{"formula": "OH-terminated amorphous HfO2 (6.7 OH nm⁻²)", "case": "reaction O-H* + HfCl4 → O-HfCl3* + HCl at a full inhibitor layer of butanethiol (bound by BuSH + OH* → C4H9S* + H2O; 3.3 per nm²), less one molecule per cell,, A = 1.19 nm², P = 10 Pa", "xc": "transition-state theory on r2SCAN+rVV10", "remark": "not checked against measurements; an unconfirmed saddle; one patch of a glass that a learned potential made; with estimated vibrations", "Arrhenius activation energy of the reaction from the adsorbed state (250 °C) [eV]": 0.85, "log10 of the prefactor of the reaction from the adsorbed state in s⁻¹ (250 °C)": 13.1, "log10 of the rate constant of the reaction from the adsorbed state in s⁻¹ (250 °C)": 4.9, "log10 of the reverse rate constant in s⁻¹ (250 °C)": 9.0, "log10 of the reaction probability per collision (250 °C)": 0.0}
{"formula": "Cu(110) (clean surface)", "case": "reaction H2 → H* + H*, A = 1.08 nm², P = 10 Pa", "xc": "transition-state theory on optB88-vdW//r2SCAN+rVV10", "remark": "r2SCAN+rVV10 missed its lab check on barriers", "Arrhenius activation energy of the reaction from the adsorbed state (250 °C) [eV]": 0.48, "log10 of the rate constant of the reaction from the adsorbed state in s⁻¹ (250 °C)": 8.0, "log10 of the reverse rate constant in s⁻¹ (250 °C)": 5.6, "log10 of the reaction probability per collision (250 °C)": -7.4}
{"formula": "Ru(0001) (clean surface)", "case": "reaction HfCp(OMe)3 → Hf(C5H5)(OMe)2* + OMe* (HfCp(OMe)3 = (cyclopentadienyl)trimethoxohafnium) at a full inhibitor layer of acetic acid (bound by AcOH → C2H3O2* + ½ H2; 7.6 per nm²), A = 1.57 nm², P = 10 Pa", "xc": "transition-state theory on r2SCAN+rVV10", "remark": "not checked against measurements; from a constrained structure, not a true saddle; the inhibitors move aside, over an unknown barrier; with estimated vibrations", "Arrhenius activation energy of the reaction from the adsorbed state (250 °C) [eV]": 4.03, "log10 of the prefactor of the reaction from the adsorbed state in s⁻¹ (250 °C)": 9.1, "log10 of the rate constant of the reaction from the adsorbed state in s⁻¹ (250 °C)": -29.7, "log10 of the reaction probability per collision (250 °C)": -43.8}
{"formula": "OH-terminated amorphous TiO2 (4.1 OH nm⁻²)", "case": "reaction O-H* + Ru(tmm)(CO)3 → O-Ru(CO)3(tmm·H)* (Ru(tmm)(CO)3 = tricarbonyl(trimethylenemethane)ruthenium) at a full inhibitor layer of pyridine (bound by pyridine + H* → C5H6N*; 1.4 per nm²), less one molecule per cell,, A = 1.46 nm², P = 10 Pa", "xc": "transition-state theory on optB88-vdW//r2SCAN+rVV10", "remark": "not checked against measurements; one patch of a glass that a learned potential made; with estimated vibrations", "Arrhenius activation energy of the reaction from the adsorbed state (250 °C) [eV]": 0.80, "log10 of the rate constant of the reaction from the adsorbed state in s⁻¹ (250 °C)": 5.0, "log10 of the reverse rate constant in s⁻¹ (250 °C)": 2.5, "log10 of the forward rate per site in s⁻¹, ignoring the reverse reaction (250 °C)": -1.6}
{"formula": "a-Si3N4 slab terminated by NH2 (4.3 nm⁻²) and NH (4.3 nm⁻²)", "case": "reaction N-H* + HfCpCl3 → N-Hf(C5H5)Cl2* + HCl (HfCpCl3 = trichloro(cyclopentadienyl)hafnium) at a full inhibitor layer of acetic acid (bound by AcOH + NH2* → C2H3O2* + NH3; 4.3 per nm²), less one molecule per cell,, A = 1.16 nm², P = 10 Pa", "xc": "transition-state theory on r2SCAN+rVV10", "remark": "not checked against measurements; its edge-sharing tetrahedra may be unusually reactive; one patch of a glass that a learned potential made; the slab has a lower form; with estimated vibrations", "Arrhenius activation energy of the reaction from the adsorbed state (250 °C) [eV]": 1.63, "log10 of the prefactor of the reaction from the adsorbed state in s⁻¹ (250 °C)": 13.1, "log10 of the rate constant of the reaction from the adsorbed state in s⁻¹ (250 °C)": -2.6, "log10 of the reaction probability per collision (250 °C)": -10.0}
{"formula": "W(110) (clean surface)", "case": "reaction Ru(EtCp)(dmpd) → Ru(dmpd)* + EtCp* (Ru(EtCp)(dmpd) = (2,4-dimethylpentadienyl)(ethylcyclopentadienyl)ruthenium), A = 1.13 nm², P = 10 Pa", "xc": "transition-state theory on optB88-vdW//r2SCAN+rVV10", "remark": "r2SCAN+rVV10 missed its lab check on sticking probabilities; a higher saddle may lie on the way; crowded by its periodic images; the adsorbed molecule has a nearly broken bond; the saddle may be that of another motion", "Arrhenius activation energy of the reaction from the adsorbed state (250 °C) [eV]": 0.95, "log10 of the rate constant of the reaction from the adsorbed state in s⁻¹ (250 °C)": 5.3}
{"formula": "amorphous SiO2 with 4.1 OH per nm²", "case": "reaction O-H* + hexyne → O-(hexyne·H)* (hexyne = 3-hexyne), 1.45 nm² cell, gas at 10 Pa", "xc": "transition-state theory on HSE06-D3(BJ)//r2SCAN+rVV10", "remark": "r2SCAN+rVV10 missed its lab check on sticking probabilities; one patch of a glass that a learned potential made; the slab has a lower form", "Arrhenius activation energy of the reaction from the adsorbed state (250 °C) [eV]": 1.66, "log10 of the rate constant of the reaction from the adsorbed state in s⁻¹ (250 °C)": -5.0, "log10 of the reverse rate constant in s⁻¹ (250 °C)": -9.4, "log10 of the reaction probability per collision (250 °C)": -13.6}
{"formula": "Pt(111) (clean surface)", "case": "reaction MoCl5 → MoCl4* + Cl* at a full inhibitor layer of 3-hexyne (bound by hexyne → C6H9* + ½ H2; 3.0 per nm²), less one molecule per cell,, A = 1.67 nm², P = 10 Pa", "xc": "transition-state theory on rev-vdW-DF2//r2SCAN+rVV10", "remark": "not checked against measurements; an unconfirmed saddle; with estimated vibrations", "Arrhenius activation energy of the reaction from the adsorbed state (400 °C) [eV]": 0.75, "log10 of the rate constant of the reaction from the adsorbed state in s⁻¹ (400 °C)": 7.6, "log10 of the reverse rate constant in s⁻¹ (400 °C)": 10.0, "log10 of the forward rate per site in s⁻¹, ignoring the reverse reaction (400 °C)": 3.9}
{"formula": "wurtzite CoO(0001) with 5.7 bridging OH per nm² (a model of cobalt's native oxide)", "case": "reaction OH* + BuSH → SBu* + H2O (BuSH = butanethiol), 1.40 nm² cell, gas at 10 Pa", "xc": "transition-state theory on optB88-vdW//r2SCAN+rVV10", "remark": "r2SCAN+rVV10 missed its lab check on sticking probabilities; includes a rearrangement of the surface; this method nearly closes the oxide's gap", "Arrhenius activation energy of the reaction from the adsorbed state (250 °C) [eV]": 0.14, "log10 of the rate constant of the reaction from the adsorbed state in s⁻¹ (250 °C)": 11.2}
{"formula": "Mo(110) (clean surface)", "case": "reaction [C4H9S]* + HfCl4 → Cl* + [C4H9S]HfCl3 at a full inhibitor layer of butanethiol (bound by BuSH → C4H9S* + ½ H2; 5.9 per nm²), A = 1.54 nm², P = 10 Pa", "xc": "transition-state theory on optB88-vdW//r2SCAN+rVV10", "remark": "not checked against measurements; from a constrained structure, not a true saddle; the top may be a constrained point on the way into the layer; with estimated vibrations", "Arrhenius activation energy of the reaction from the adsorbed state (250 °C) [eV]": 3.28, "log10 of the rate constant of the reaction from the adsorbed state in s⁻¹ (250 °C)": -19.6, "log10 of the reaction probability per collision (250 °C)": -32.9}
{"formula": "TiN (100), bare", "case": "reaction [CO2]H* + RuO4 → [CO2]ORuO2(OH)* at a full inhibitor layer of HCOOH (bound by HCOOH → CHO2* + ½ H2; 5.6 per nm²), A = 1.78 nm², P = 10 Pa", "xc": "transition-state theory on r2SCAN+rVV10", "remark": "not checked against measurements; its electronic state is in doubt; the adsorbed precursor is ionized, so this holds only at about one per cell; with estimated vibrations", "Arrhenius activation energy of the reaction from the adsorbed state (250 °C) [eV]": 0.34, "log10 of the prefactor of the reaction from the adsorbed state in s⁻¹ (250 °C)": 10.8, "log10 of the rate constant of the reaction from the adsorbed state in s⁻¹ (250 °C)": 7.5}
{"formula": "amorphous Al2O3 with 7.2 OH per nm²", "case": "reaction O-H* + HfCp(OMe)3 → O-Hf(C5H5)(OMe)2* + MeOH (HfCp(OMe)3 = (cyclopentadienyl)trimethoxohafnium), 1.11 nm² cell, gas at 10 Pa", "xc": "transition-state theory on r2SCAN+rVV10", "remark": "this method missed its lab check on sticking probabilities; a lower path may exist; one patch of a glass that a learned potential made; the slab has a lower form", "Arrhenius activation energy of the reaction from the adsorbed state (250 °C) [eV]": 0.16, "log10 of the prefactor of the reaction from the adsorbed state in s⁻¹ (250 °C)": 11.7, "log10 of the rate constant of the reaction from the adsorbed state in s⁻¹ (250 °C)": 10.1, "log10 of the reverse rate constant in s⁻¹ (250 °C)": 11.7, "log10 of the reaction probability per collision (250 °C)": 0.0}
{"formula": "hydroxylated m-ZrO2(-111), bridging OH coverage 4.5 nm⁻²", "case": "reaction Ru(dmbd)(CO)3 → RuC9H10O3* (in which its C bonds to the surface's O; Ru(dmbd)(CO)3 = tricarbonyl(2,3-dimethylbutadiene)ruthenium), A = 1.33 nm², P = 10 Pa", "xc": "transition-state theory on optB88-vdW//r2SCAN+rVV10", "remark": "r2SCAN+rVV10 missed its lab check on sticking probabilities; with estimated vibrations", "Arrhenius activation energy of the reaction from the adsorbed state (250 °C) [eV]": 0.95, "log10 of the rate constant of the reaction from the adsorbed state in s⁻¹ (250 °C)": 1.5, "log10 of the reverse rate constant in s⁻¹ (250 °C)": 7.0, "log10 of the forward rate per site in s⁻¹, ignoring the reverse reaction (250 °C)": -3.7}
{"formula": "amorphous WO3 with 4.1 OH per nm² (a model of tungsten's native oxide)", "case": "reaction [C4H12NSi]H* + HfCl4 → [C4H12NSi]HfCl3* + HCl at a full inhibitor layer of bis(dimethylamino)dimethylsilane (bound by SiMe2(NMe2)2 + 2 H* → SiC4H13N* + C2H7N; 2.0 per nm²), 1.46 nm² cell, gas at 10 Pa", "xc": "transition-state theory on r2SCAN+rVV10", "remark": "not checked against measurements; from a constrained structure, not a true saddle; one patch of a glass that a learned potential made; other bonds change too; the products lie above the transition state; the reference layer relaxed to a lower form; with estimated vibrations", "Arrhenius activation energy of the reaction from the adsorbed state (250 °C) [eV]": 1.09, "log10 of the prefactor of the reaction from the adsorbed state in s⁻¹ (250 °C)": 13.1, "log10 of the rate constant of the reaction from the adsorbed state in s⁻¹ (250 °C)": 2.6, "log10 of the reaction probability per collision (250 °C)": -5.7}
{"formula": "Cu2O(100) slab with 5.6 bridge-bonded OH per nm² (native Cu oxide model)", "case": "reaction O-H* + Ru(tmm)(CO)3 → O-Ru(CO)3(tmm·H)* (Ru(tmm)(CO)3 = tricarbonyl(trimethylenemethane)ruthenium) at a full inhibitor layer of acetylacetone (enol) (bound by Hacac + OH* → C5H7O2* + H2O; 2.8 per nm²), less one molecule per cell,, A = 1.43 nm², P = 10 Pa", "xc": "transition-state theory on rev-vdW-DF2//r2SCAN+rVV10", "remark": "not checked against measurements; with estimated vibrations", "Arrhenius activation energy of the reaction from the adsorbed state (250 °C) [eV]": 1.36, "log10 of the rate constant of the reaction from the adsorbed state in s⁻¹ (250 °C)": -0.2, "log10 of the reverse rate constant in s⁻¹ (250 °C)": 6.7, "log10 of the forward rate per site in s⁻¹, ignoring the reverse reaction (250 °C)": -9.7}
{"formula": "AlN(0001) with every outermost Al atom capped, 75% by NH2 and 25% by NH3", "case": "reaction N-H* + Mo(NMe2)4 → N-Mo(NMe2)3* + HNMe2 (Mo(NMe2)4 = tetrakis(dimethylamido)molybdenum), A = 1.00 nm², P = 10 Pa", "xc": "transition-state theory on HSE06-D3(BJ)//r2SCAN+rVV10", "remark": "r2SCAN+rVV10 missed its lab check on sticking probabilities; a lower path may exist; crowded by its periodic images; its electronic state is in doubt; the polar slab has an unscreened field", "Arrhenius activation energy of the reaction from the adsorbed state (250 °C) [eV]": 1.71, "log10 of the rate constant of the reaction from the adsorbed state in s⁻¹ (250 °C)": -7.5, "log10 of the reaction probability per collision (250 °C)": -19.1}